formula & space group & case & functional & remark & work function (mean of the top and bottom faces) [eV] \\
\hline
copper & Fm-3m & suspended (100)-oriented film, 0.72 nm in thickness,, slab of 4 atomic layers, ordered H adlayer (7.8 atoms/nm²) on the top surface & PBEsol on rescaled r2SCAN geometries & this method missed its lab check on elements' work functions & 4.71 \\